DFT results

crystal, symmetry, system, theory, remark, defect formation enthalpy ΔHf [eV]
BaMgF₄ (barium magnesium fluoride), Cmc2₁, "neutral fluorine vacancy (VF), site 4a at 0 0.33 0.77, F-rich", DFT-r2SCAN, -, 6.91
C14 ScRu₂, -, "neutral ruthenium vacancy (VRu), site 6h at 0.83 0.66 0.25, Ru-rich", DFT-r2SCAN, -, 1.60
La₃Se₄, I4̄3d, "neutral lanthanum vacancy (VLa), La-rich", r2SCAN+rVV10, -, 1.83
TiPdGe, P-62m, "neutral Pd vacancy, Pd-rich", DFT-r2SCAN, -, 1.58
breyite (CaSiO3), P-1, "neutral Ca vacancy, site 2i at 0.41 0.77 0.35, Ca-rich", DFT-r2SCAN, -, 10.72
rock salt titanium monocarbide, Fm3̄m, "neutral titanium vacancy (VTi), Ti-rich", DFT-r2SCAN, -, 6.82
Ba3Zn5In2O11, F-43m, "neutral O vacancy, site 4b at 0.5 0.5 0.5, O-rich", DFT-r2SCAN, -, 3.09
Ni₁₅CuAl₄, P4/mmm, "neutral copper vacancy (VCu), Cu-rich", DFT-r2SCAN, -, 1.55
Al₄GeO₈, C2/m, "neutral aluminum vacancy (VAl), site 4i at 0.46 0 0.29, Al-rich", DFT-r2SCAN, -, 12.76
InSn2Br5, I4/mcm, "neutral Br vacancy, site 4c at 0 0 0, Br-rich", r2SCAN+rVV10, -, 2.66
ordered Y₂Sn₀.₅Ge₀.₅N, P6̄m2, "neutral germanium vacancy (VGe), Ge-rich", DFT-r2SCAN, "Another defect let the crystal relax to a form that is 4 meV per atom lower, so the crystal may be unstable, though in a metal so small a gain may come from the sampling of k-points", 1.73
Sc2Ni2Sn, P4/mbm, "neutral Ni vacancy, Ni-rich", DFT-r2SCAN, -, 0.69